elementary step CHCHCCHCHO* + * → CCHCCHCHO* + H* on Ru(0001) by r2SCAN+rVV10//rev-vdW-DF2 (remark: the same calculation in rev-vdW-DF2 missed its lab check) → forward barrier Ea,fwd, referenced to the adsorbed reactant 0.36 eV
reaction Mo(acac)* → Mo(CH3C(O)CHC(CH2)O)* + H* on Mo(111), acac: acetylacetonate by optB88-vdW//rev-vdW-DF2 (remark: the same calculation in rev-vdW-DF2 missed its lab check) → forward barrier Ea,fwd, referenced to the adsorbed reactant 0.52 eV